r2SCAN meta-GGA gives cubic perovskite lead zirconate a modulus of rigidity of 85 GPa and a modulus of elasticity in tension of 219 GPa. r²SCAN+rVV10 gives Nd5Te7 (C2/m) a modulus of rigidity of 24 GPa and a modulus of elasticity in tension of 61 GPa. r2SCAN meta-GGA predicts that Ag2CdSiTeS3 (Cm) has a modulus of rigidity of 16 GPa and a modulus of elasticity in tension of 44 GPa. r2SCAN meta-GGA predicts that Pd5InAl2 (I4/mmm) has a modulus of rigidity of 50 GPa and a modulus of elasticity in tension of 135 GPa. r²SCAN+U gives Sr16Co7CrNb8O48 (C2/m) a modulus of rigidity of 97 GPa and a modulus of elasticity in tension of 245 GPa. r2SCAN meta-GGA predicts that HfTi4N6 (Cmcm) has a modulus of rigidity of 169 GPa and a modulus of elasticity in tension of 419 GPa. r2SCAN meta-GGA gives La2Pd2Ga (P4/mbm) a modulus of rigidity of 18 GPa and a modulus of elasticity in tension of 50 GPa. r²SCAN+rVV10 gives RhBi3 (Pnma) a modulus of rigidity of 18 GPa and a modulus of elasticity in tension of 48 GPa.